Task: estimate the r2SCAN result for an O atom (bonded to 1 In, 2 Ga and 1 Zn; 2.88 Å from the defect) at an O vacancy (charge +2; the missing O was bonded to 3 Ga; nearest metals Ga at 2.5 Å, Ga at 2.7 Å, Ga at 3.3 Å, Zn at 3.3 Å and Zn at 3.4 Å) in amorphous In-Ga-Zn oxide (In:Ga:Zn = 1:2:1) (remark: such values missed their lab check; a learned potential made the glass; includes a lasting rearrangement of the glass; the sign means little, as η is near 1).
Answer: quadrupole coupling C_Q of ¹⁷O -3.18 MHz and field-gradient asymmetry η 0.91

Task: estimate the rev-vdW-DF2 result for CCHCH$_2$CHCCH$_2$CH$_2$CO* on Ir(111) (remark: this method missed its lab check).
Answer: formation energy (against CH4(g), H2O(g) and H2(g)) 6.22 eV

Q: What does rev-vdW-DF2 give for Al_6 cluster on the clean GaAs(110) surface (most stable cluster geometry obtained, surface reaction not included) (remark: the same calculation in r2SCAN+rVV10 missed its lab check; the program warned about an electronic state; the flat form isn't level)?
A: The energy to detach one atom as an isolated adatom is 0.94 eV.

Task: estimate the r2SCAN+rVV10 with HSE06 band edges result for interstitial H in 2H-MoS2 (P63/mmc) (remark: a charge may not be stable; not checked against measurements).
Answer: transition level above valence band (+1/0) 0.99 eV, transition level below conduction band (+1/0) 0.49 eV, transition level above valence band (0/-1) 1.16 eV and transition level below conduction band (0/-1) 0.32 eV